Simulation summary

Q: What does rev-vdW-DF2 give for the (110) surface of half-Heusler LiZnAs (space group F-43m) (16.6 Å film) (remark: doubtful: it includes the strain energy of another functional's geometry)?
A: The γ_surf is 0.7 J m⁻².

Task: estimate the SevenNet-0 (machine-learned potential) result for the rhombohedral Sc₂N (112̄0) surface (space group R3̄m, rhombohedral) (8.0 Å thick layer).
Answer: γ_surf 1.5 J m⁻²

Q: What does PET-OMAD-S (machine-learned potential) give for the (110) surface of WRhPt (space group I4mm) (5.8 Å film)?
A: The γ_surf is 2.8 J m⁻².

Q: What does SevenNet-0+D3(BJ) (machine-learned potential) give for the monoclinic Cd₂Cs₂OSe₂ (010) surface (space group C2/m, monoclinic) (8.7 Å thick layer)?
A: The γ_surf is 0.4 J m⁻².